Calculated properties

compound & space group & case & theory & remark & result \\
\hline
GeF$_2$(011) [P2$_1$2$_1$2$_1$]/CdTe(110) [F$\bar{4}$3m] interface & - & - & r²SCAN+rVV10 & - & interfacial work of separation 0.212 J m-2; shortest nearest-neighbor distance across the interface 2.45 Å; dipole potential step across the interface -0.165 eV \\
bilayer with MoO$_3$ on top of InSe & - & - & r²SCAN+rVV10 with HSE06 band edges & unreliable, as it has next to no gap; this method failed a lab check: barrier for holes & VBM of the bottom layer relative to the top layer 2.41 eV \\
bilayer with MoTe$_2$ on top of WSe$_2$ & - & - & HSE06 with r²SCAN's spin-orbit shift & - & calculated E$_g$(bottom layer) 1.72 eV; calculated E$_g$(top layer) 1.37 eV \\
In$_{0.75}$Al$_{0.1875}$Ga$_{0.0625}$As–In$_{0.3125}$Al$_{0.6875}$As$_{0.25}$Sb$_{0.75}$ heterointerface, pseudomorphic on In$_{0.875}$Al$_{0.125}$As(001) & - & - & HSE06 + spin-orbit coupling & - & CBM of the second layer relative to the first layer 1.08 eV; VBM of the first layer relative to the second layer -0.414 eV; calculated E$_g$(first layer) 0.651 eV; calculated E$_g$(second layer) 1.32 eV \\
Ru(0001) [P6$_3$/mmc]/NiSi(011) [Pnma] interface, fit 3 & - & - & r²SCAN+rVV10 & - & interfacial work of separation 4.25 J m-2; shortest nearest-neighbor distance across the interface 2.26 Å; ΔΦ (film relative to the substrate) 0.276 eV \\
YZn(111) [Pm$\bar{3}$m]/CaF$_2$(111) [Fm$\bar{3}$m] interface & - & - & r²SCAN+rVV10 with HSE06 band edges & this method failed a lab check: a barrier's change between two metals on one substrate & electron Schottky barrier 1.84 eV; hole Schottky barrier 7.65 eV \\
ZnTe$_{0.5}$S$_{0.5}$–AlSb$_{0.3125}$P$_{0.6875}$ heterointerface, pseudomorphic on GaAs(110) & - & - & HSE06 + spin-orbit coupling & this method failed a lab check: barrier for electrons & CBM of the second layer relative to the first layer -0.351 eV \\
GaN covered by Al$_{0.5}$Y$_{0.5}$O$_{1.29}$N$_{0.14}$ & - & - & dielectric-dependent PBE0 & a learned potential made the glass & calculated insulator band gap 5.48 eV \\
ZrB$_{12}$(100) [Fm$\bar{3}$m]/AlN(11$\bar{2}$0) [P6$_3$mc] interface & - & - & r²SCAN+rVV10 & this method failed a lab check: work of separation & interfacial work of separation 3.51 J m-2 \\
PbTe(100) [Fm$\bar{3}$m]/Rb$_2$CaH$_4$(001) [I4/mmm] interface, fit 2 & - & - & r²SCAN+rVV10 & - & interfacial work of separation 0.296 J m-2; shortest nearest-neighbor distance across the interface 2.16 Å; dipole potential step across the interface 1.47 eV \\
ZrSi$_2$(010) [Cmcm]/GeTe(100) [Fm$\bar{3}$m] interface & - & - & r²SCAN+rVV10 with HSE06 band edges & this method failed a lab check: a barrier's change between two metals on one substrate & electron Schottky barrier 0.140 eV; hole Schottky barrier 0.142 eV \\
amorphous Al0.7Ti0.3O1N0.43 on GaN & - & - & r²SCAN with hybrid band edges & a learned potential made the glass & valence-edge offset (barrier for holes) 0.130 eV \\
ordered ZnTe$_{0.25}$S$_{0.75}$ & I$\bar{4}$2m & start: r²SCAN & G0W0@r²SCAN & - & lowest direct r2SCAN+G0W0 bandgap 2.99 eV; energy of the minimum direct gap above E$_g$ in r²SCAN-based G₀W₀ 0.00 eV \\
Ga$_{0.5625}$In$_{0.4375}$As–Al$_{0.75}$In$_{0.25}$P heterointerface, pseudomorphic on GaAs(001) & - & - & HSE06 + spin-orbit coupling & - & CBM of the second layer relative to the first layer 0.286 eV; VBM of the first layer relative to the second layer 0.978 eV; calculated E$_g$(first layer) 0.784 eV; calculated E$_g$(second layer) 2.05 eV \\
CsRb$_2$YNb$_2$O$_8$ & P$\bar{3}$m1 & - & r2SCAN & - & calculated density 4.36 g/cc; energy relative to the most stable decomposition products -12 meV atom⁻¹; E$_{coh}$ 5.84 eV/atom \\
SrS(100) [Fm$\bar{3}$m] on top of RuP$_2$(101) [Pnnm] & - & - & r²SCAN+rVV10 with HSE06 band edges & - & VBM of the film relative to the substrate -1.30 eV; CBM of the film relative to the substrate 1.07 eV \\
Sc$_5$Si$_3$ deposited on Si(111) & - & - & r2SCAN & - & interfacial energy σ 0.643 J m-2 \\
CaTiO$_3$(001) [Pnma]/BeTe(110) [F$\bar{4}$3m] interface & - & - & r²SCAN+rVV10 & - & interfacial work of separation 1.56 J m-2; shortest nearest-neighbor distance across the interface 1.56 Å; dipole potential step across the interface -2.07 eV \\
MoTe$_2$(0001) [P6$_3$/mmc] on top of La$_2$O$_2$S(0001) [P$\bar{3}$m1] & - & - & r²SCAN+rVV10 with HSE06 band edges & - & VBM of the film relative to the substrate 0.607 eV; CBM of the film relative to the substrate -2.27 eV \\
β-Al0.25Ga1.75O3/β-Al1.25Ga0.75O3 on β-AlGaO3(010) & - & - & a dielectric-dependent hybrid + spin-orbit coupling & this method failed a lab check: barrier for holes & VBM of the first layer relative to the second layer 0.105 eV \\
SrS(100) [Fm$\bar{3}$m]/CdS(10$\bar{1}$0) [P6$_3$mc] interface & - & - & r²SCAN+rVV10 & - & interfacial work of separation 0.525 J m-2; shortest nearest-neighbor distance across the interface 2.66 Å; dipole potential step across the interface -1.66 eV \\
GaAs–Cd$_{0.5625}$Zn$_{0.4375}$S heterointerface, pseudomorphic on GaAs(110) & - & - & HSE06 + spin-orbit coupling & this method failed a lab check: barrier for electrons & CBM of the second layer relative to the first layer -0.326 eV \\
CaF$_2$(110) [Fm$\bar{3}$m] on top of NdGaO$_3$(001) [Pnma], fit 2 & - & - & r²SCAN+rVV10 with HSE06 band edges & 4f levels left out & VBM of the film relative to the substrate -3.30 eV; CBM of the film relative to the substrate 0.521 eV \\
Re(0001) [P6$_3$/mmc]/Ru$_7$B$_3$(0001) [P6$_3$mc] interface & - & - & r²SCAN+rVV10 & - & interfacial work of separation 5.56 J m-2; shortest nearest-neighbor distance across the interface 2.49 Å; ΔΦ (film relative to the substrate) 0.221 eV \\